Crystal & Case & Theory & Remark & Result \\
\hline
wurtzite CoO(0001) with 5.7 bridging OH per nm² (a model of native cobalt oxide) & reaction Ru(EtCp)2 → C14H17Ru* + H* (by C-H scission, and then H2O leaves to the gas; Ru(EtCp)2 = bis(ethylcyclopentadienyl)ruthenium) at a full inhibitor layer of 3-hexyne (bound by hexyne + H* → C6H11*; 2.8 per nm²), A = 1.40 nm², P = 10 Pa & transition-state theory on rev-vdW-DF2//r²SCAN+rVV10 & not checked against measurements; from a constrained structure, not a true saddle; the highest top is that of the by-product's leaving; the true top may be higher; this method nearly closes the oxide's gap; with estimated vibrations & log10(net TOF / s⁻¹) at 150 °C, without competing reactions -26.0; log10(net TOF / s⁻¹) at 250 °C, without competing reactions -21.3; log10(net TOF / s⁻¹) at 350 °C, without competing reactions -18.0 \\
dried amorphous SiO2, with strained, exposed Si and 1.4 free OH per nm² & reaction [C6H5N]H* + Ru(EtCp)2 → [C6H5N]Ru(EtCp)* + EtCpH (Ru(EtCp)2 = bis(ethylcyclopentadienyl)ruthenium) at a full inhibitor layer of aniline (bound by aniline → C6H6N* + H*; 1.4 per nm²), 1.45 nm² cell, gas at 10 Pa & transition-state theory on r²SCAN+rVV10 & not checked against measurements; one patch of a glass that a learned potential made; the slab has a lower form; with estimated vibrations & log10(net TOF / s⁻¹) at 150 °C, without competing reactions -26.9; log10(net TOF / s⁻¹) at 250 °C, without competing reactions -22.4; log10(net TOF / s⁻¹) at 350 °C, without competing reactions -19.3 \\
amorphous HfO₂ surface bearing 6.7 OH groups per nm² & reaction Hf(NMe2)4 → HfC8H24N4(H)* (in which the surface's O-H bond parts, with what it took from the surface in brackets; Hf(NMe2)4 = tetrakis(dimethylamido)hafnium) at a full inhibitor layer of phenylphosphonic acid (bound by PhPO3H2 + OH* → PC6H5O3* + H* + H2O; 3.3 per nm²), less one molecule per cell,, 1.19 nm² of surface per supercell & HSE06-D3(BJ)//r²SCAN+rVV10 & not checked against measurements; one patch of a glass that a learned potential made & reaction energy to the adsorbed products, relative to the separated reactants -1.22 eV \\
TiN(100) (clean surface) & inhibitor layer of 1-hexene (bound by BuCHCH2 → C6H11* + ½ H2), 1.78 nm² of surface per supercell & rev-vdW-DF2//r²SCAN+rVV10 & r2SCAN+rVV10 missed its lab check on layers' densities and losses; its electronic state is in doubt; the full layer is unfavourable at 200 °C and 100 Pa; this layer may not form & number of molecules per unit area at saturation (until sites run out or further molecules gain over 0.5 eV less than the first) 3.4 molecules per nm² \\
Cl-passivated Si(100)-2×1 with each dimer atom bonded to one Cl & reaction Cl* + Hf(NEtMe)4 → NEtMe* + HfCl(NEtMe)3 (Hf(NEtMe)4 = tetrakis(ethylmethylamido)hafnium), A = 1.18 nm², P = 10 Pa & transition-state theory on rev-vdW-DF2//r²SCAN+rVV10 & this method missed its lab check on sticking probabilities; a lower path may exist; an electron probably moves on adsorption; crowded by its periodic images & log10(net TOF / s⁻¹) at 150 °C, without competing reactions -13.8; log10(net TOF / s⁻¹) at 250 °C, without competing reactions -12.2; log10(net TOF / s⁻¹) at 350 °C, without competing reactions -11.0; log10(net TOF / s⁻¹) at 450 °C, without competing reactions -10.1 \\
amorphous Ta₂O₅ surface bearing 4.7 OH groups per nm² & reaction SiMe3(NMe2) → SiMe3* + NMe2* (SiMe3(NMe2) = (dimethylamino)trimethylsilane), A = 1.27 nm², P = 10 Pa & transition-state theory on optB88-vdW//r²SCAN+rVV10 & r2SCAN+rVV10 missed its lab check on sticking probabilities; one patch of a glass that a learned potential made; the slab has a lower form; with estimated vibrations & log10 of the forward rate constant from the adsorbed state (s⁻¹) at 250 °C 4.0 \\
amorphous Si3N4 with 4.3 NH2 and 4.3 NH per nm², carrying the product of CoCp(CO)2 → Co(C5H5)(CO)* + CO & reaction Co(C5H5)(CO)* + H2 → CoH(C5H5)(CO)* + H* (with that H on an atom that held the fragment), A = 1.16 nm², P = 10 Pa & transition-state theory on rev-vdW-DF2//r²SCAN+rVV10 & not checked against measurements; a spin crossing wasn't calculated; from a constrained structure, not a true saddle; its edge-sharing tetrahedra may be unusually reactive; its electronic state is in doubt; one patch of a glass that a learned potential made; the precursor's own reaction is doubtful; the slab has a lower form; with estimated vibrations & log10 of the forward rate constant from the adsorbed state (s⁻¹) at 250 °C 3.5 \\
a-Al₂O₃ surface covered with fluorine at 7.2 atoms/nm² & reaction Ru(EtCp)2 → Ru(EtCp)* + EtCp* (Ru(EtCp)2 = bis(ethylcyclopentadienyl)ruthenium), 1.11 nm² of surface per supercell & ωB97M-V//r²SCAN+rVV10 & r2SCAN+rVV10 missed its lab check on barriers; an unconfirmed saddle; crowded by its periodic images; one patch of a glass that a learned potential made; the saddle may be that of another motion; the slab has a lower form & transition-state energy relative to the adsorbed state 3.49 eV; saddle-point energy relative to the isolated reactants 2.18 eV \\
Ru (0001), bare & reaction Ru(tmm)(CO)3 → C7H5O3Ru* + H* (by C-H scission; Ru(tmm)(CO)3 = tricarbonyl(trimethylenemethane)ruthenium) at a full inhibitor layer of butylsilane (bound by SiH3(nBu) → SiC4H10* + H2; 6.3 per nm²), A = 1.57 nm², P = 10 Pa & transition-state theory on rev-vdW-DF2//r²SCAN+rVV10 & not checked against measurements; a surface atom is drawn up, over an unknown barrier; from a constrained structure, not a true saddle; the reference layer relaxed to a lower form; with estimated vibrations & log10 of the forward rate constant from the adsorbed state (s⁻¹) at 250 °C -68.0 \\
W (110), bare & tetrakis(dimethylamido)hafnium adsorbed on a full inhibitor layer of pinacolborane (bound by HBpin → BC6H12O2* + ½ H2; 2.7 per nm²), 1.48 nm² of surface per supercell & optB88-vdW//r²SCAN+rVV10 & not checked against measurements & molecular ΔE_ads (negative for binding) -0.97 eV \\
Mo (110), bare & Mo(CO)6 adsorbed on a full inhibitor layer of benzenethiol (bound by PhSH → C6H5S* + ½ H2; 2.0 per nm²), less one molecule per cell,, 1.54 nm² of surface per supercell & rev-vdW-DF2//r²SCAN+rVV10 & not checked against measurements; the adsorbed molecule has taken so much charge that it has all but reacted & molecular ΔE_ads (negative for binding) -4.77 eV \\
distorted bare cubic TaN(100) surface & reaction [C4H12NSi]* + Ta(NMe2)5 → NMe2* + [C4H12NSi]Ta(NMe2)4* (Ta(NMe2)5 = pentakis(dimethylamido)tantalum) at a full inhibitor layer of bis(dimethylamino)dimethylsilane (bound by SiMe2(NMe2)2 → SiC4H12N* + C2H6N*; 1.3 per nm²), A = 1.54 nm², P = 10 Pa & transition-state theory on r²SCAN+rVV10 & not checked against measurements; from a constrained structure, not a true saddle; its electronic state is in doubt; the ideal slab's distortion is peculiar to this cell; with estimated vibrations & lg(A/s⁻¹) for the forward reaction of the adsorbed reactant, T = 250 °C 10.2; log10 of the forward rate constant from the adsorbed state (s⁻¹) at 250 °C -42.8 \\
bare Cu(100) & MoCl5 adsorbed on a full inhibitor layer of butanethiol (bound by BuSH → C4H9S* + ½ H2; 5.9 per nm²), 1.01 nm² cell & rev-vdW-DF2//r²SCAN+rVV10 & not checked against measurements; the adsorbed precursor is ionized, so this holds only at about one per cell & molecular ΔE_ads (negative for binding) -1.13 eV \\